Computed values

In2Sb4Te9 [Cm], ultrathin sheet, number of layers: 2; HSE06+D3 (remark: doubtful); ionization energy: 5.31 eV
InAl4N2P3 [R3m], (11-20) surface, 3.6 Å film; DFT-PBEsol; surface energy: 0.58 J/m2
Cd7S2Te5 [R3m], neutral Cd vacancy (V_Cd) (site 3 of 7), 42 atoms/cell; DFT-r2SCAN; mean outward shift of the defect site's first shell of neighbours: -0.292 Å; largest shift of a host atom: 0.297 Å
delafossite CuInO2 [R-3m], Ag at the In position (Ag_In), substituted fraction x = 1/7; revPBE0; calculated widest gap near the Fermi level: 1.260 eV; calculated gap between filled and empty levels: 1.192 eV; net spin moment of the cell: 2 μB; largest spin moment on one atom: 0.545 μB
Sc2Zr2O7 (010) surface [C2/m], 13.3 Å slab; DFT-PBEsol; surface energy: 1.06 J/m2
V3Co2Ga2 [R-3m]; r²SCAN+rVV10; density of states within about 0.4 eV of the Fermi level: 0.630 states/eV per atom; spin polarisation near the Fermi level: 23.07 %; largest spin moment on one atom: 1.152 μB
Pd4Ni2Pt3 [Fmm2]; PET-OMat-S (machine-learned potential); volume: 14.5 Å³/atom
Mg6SSe5 [P31m]; DFT-r2SCAN; formation energy: -1.50 eV/atom
ScIn3Al4N8 [C2], neutral In vacancy (V_In) (site 1 of 2), 32 atoms/cell; r²SCAN+D3(BJ)-ATM (remark: doubtful: the cell, or its vacuum, may be too small for this result); net spin moment of the cell: 1 μB; largest spin moment on one atom: 0.640 μB
NbWPd2Si2 (010) surface [P21/m], 7.4 Å slab; DFT-r2SCAN; density of states within about 0.2 eV of the Fermi level: 0.644 states/eV per atom
MnFeCo2 [I-4m2], neutral Mn vacancy (V_Mn), 32 atoms/cell; HSE12; largest spin moment on one atom: 3.745 μB
HfZr3S6Se2 [P2/m], vanadium at the Zr position (site 3 of 3), substituted fraction x = 1/6; rVV10; calculated gap between filled and empty levels: 0.000 eV
Zr4IrGa [P4/mcc]; r²SCAN+SOC; density of states within about 0.4 eV of the Fermi level: 1.103 states/eV per atom
Cs4NiAs2 [R-3m], neutral Cs vacancy (V_Cs) (4-fold site), 28 atoms/cell; DFT-r2SCAN; mean outward shift of the defect site's first shell of neighbours: 0.194 Å; largest shift of a host atom: 0.273 Å
Hf2Sb [I4/mmm], Bi at the Sb position (Bi_Sb), substituted fraction x = 1/16; HSE12s; density of states within about 0.4 eV of the Fermi level: 0.581 states/eV per atom
Sc5CoAg4 (110) surface [P4/mmm], 4.6 Å slab; PBEsol+SOC (remark: doubtful); net magnetic moment: 0.00 μB/atom